DFT results

* Ag$_2$CuSnTe$_4$ (space group I-42m): r²SCAN single-crystal elastic constant C33 60.94 GPa, single-crystal elastic constant C44 18.84 GPa, Voigt-Reuss-Hill Poisson ratio ν$_{VRH}$ 0.376, polycrystalline longitudinal sound velocity 3.236 km s⁻¹, aggregate shear-wave velocity V$_S$ 1.442 km s⁻¹, elastic Debye temperature θ$_D$ 154.4 K
* ZnBi$_2$O$_6$ (space group P-31m): PBEsol single-crystal elastic constant C33 124.8 GPa, single-crystal elastic constant C44 36.01 GPa, Voigt-Reuss-Hill Poisson ratio ν$_{VRH}$ 0.357, polycrystalline longitudinal sound velocity 4.438 km s⁻¹, aggregate shear-wave velocity V$_S$ 2.094 km s⁻¹, elastic Debye temperature θ$_D$ 300.1 K
* LaZr$_2$Ir$_2$ (space group I4/mmm): PBEsol single-crystal elastic constant C33 181.1 GPa, single-crystal elastic constant C44 23.62 GPa, Voigt-Reuss-Hill Poisson ratio ν$_{VRH}$ 0.385, polycrystalline longitudinal sound velocity 4.146 km s⁻¹, aggregate shear-wave velocity V$_S$ 1.794 km s⁻¹, elastic Debye temperature θ$_D$ 214.6 K
* BaMg$_6$Al$_2$ (space group P4/mmm): PBEsol single-crystal elastic constant C33 52.75 GPa, single-crystal elastic constant C44 35.95 GPa, Voigt-Reuss-Hill Poisson ratio ν$_{VRH}$ 0.225
* Zr$_6$FeAs$_2$ (space group P-62m): PBEsol single-crystal elastic constant C33 194.4 GPa, single-crystal elastic constant C44 78.25 GPa, Voigt-Reuss-Hill Poisson ratio ν$_{VRH}$ 0.290, polycrystalline longitudinal sound velocity 5.476 km s⁻¹, aggregate shear-wave velocity V$_S$ 2.976 km s⁻¹, elastic Debye temperature θ$_D$ 372.3 K
* KRuO$_3$ (space group R-3m): PBEsol single-crystal elastic constant C33 64.22 GPa, single-crystal elastic constant C44 19.31 GPa, Voigt-Reuss-Hill Poisson ratio ν$_{VRH}$ 0.338, polycrystalline longitudinal sound velocity 4.880 km s⁻¹, aggregate shear-wave velocity V$_S$ 2.414 km s⁻¹, elastic Debye temperature θ$_D$ 334.2 K
* V$_4$W (space group R-3m): PBEsol single-crystal elastic constant C33 281.1 GPa, single-crystal elastic constant C44 71.45 GPa, Voigt-Reuss-Hill Poisson ratio ν$_{VRH}$ 0.384, polycrystalline longitudinal sound velocity 5.538 km s⁻¹, aggregate shear-wave velocity V$_S$ 2.404 km s⁻¹, elastic Debye temperature θ$_D$ 339.7 K
* YAgS$_2$ (space group P-42$_1$m): PBEsol single-crystal elastic constant C33 95.13 GPa, single-crystal elastic constant C44 32.37 GPa, Voigt-Reuss-Hill Poisson ratio ν$_{VRH}$ 0.299, polycrystalline longitudinal sound velocity 4.715 km s⁻¹, aggregate shear-wave velocity V$_S$ 2.525 km s⁻¹, elastic Debye temperature θ$_D$ 304.3 K